First-principles data

r2SCAN run on monoclinic BiLa3O3 (C2/m, no. 12), at T = 600 K finished: median free path (heat carriers) = 13 nm, median speed (heat carriers) = 2.0 km/s, median lifetime (heat carriers) = 6.1 ps
r2SCAN run on rhombohedral SnIn4MgS8 (R3m, no. 160), at T = 300 K finished: frequency below which heat is carried in 100 nm grains (50%) = 37 cm-1, frequency below which heat is carried in 100 nm grains (90%) = 98 cm-1
r2SCAN run on orthorhombic In2GeS4 (Pnma, no. 62), at T = 300 K finished: median free path (heat carriers) = 27 nm, median speed (heat carriers) = 1.8 km/s, median lifetime (heat carriers) = 15 ps
r2SCAN run on orthorhombic TiAl2O5 (Cmc2_1, no. 36) finished: refractive indices for light polarised (along a) = 1.994, refractive indices for light polarised (along b) = 1.983, refractive indices for light polarised (along c) = 1.911 [experimental value: TiAl2O5 (Cmcm): refractive index = 2.06 (at 589 nm, greatest principal value); TiAl2O5 (orthorhombic, Cmcm): refractive index = 1.98 (at 589 nm, least principal value)]
r2SCAN run on trigonal Nd2O2Se (P-3m1, no. 164), at T = 300 K finished: lattice thermal conductivity within one 100 nm grain (a) = 9.2 W/(m K), lattice thermal conductivity within one 100 nm grain (b) = 9.2 W/(m K), lattice thermal conductivity within one 100 nm grain (c) = 5.8 W/(m K)
HSE06 with spin–orbit coupling run on tetragonal CaAs2F12 (P-4m2, no. 115), hole carriers (remark: The holes are so heavy that they may hop rather than move in bands, which the calculation assumes) finished: Seebeck coefficient at 600 K (doping 1e+18 per cm³) = 845 μV/K, Seebeck coefficient at 600 K (doping 1e+19 per cm³) = 647 μV/K, Seebeck coefficient at 600 K (doping 1e+20 per cm³) = 448 μV/K, Seebeck coefficient at 600 K (doping 1e+21 per cm³) = 252 μV/K
r²SCAN with spin–orbit coupling run on BaCu2SnSeS3 (P1) (remark: The undoped crystal's own electrons and holes change the coefficient by 10 μV/K or more up to 10¹⁸ per cm³ at 900 K, and the second set's often at heavier doping and lower temperature too. Those values hang on the gap, and on giving electrons and holes the same relaxation time. r2SCAN usually makes a gap too narrow. HSE06 gives these bands a gap of 1.97 eV) finished: undoped carriers of each sign (600 K) = 1e+15 per cm³, undoped carriers of each sign (900 K) = 9.7e+16 per cm³
r²SCAN and r²SCAN+rVV10 run on orthorhombic C3H8ON2 (Fdd2, no. 43) finished: electronic permittivity = 2.35, ionic permittivity = 0.77, refractive index = 1.53, birefringence = 0.066, reflectance below the gap = 0.044, electronic polarisability = 8.75 Å³ per formula unit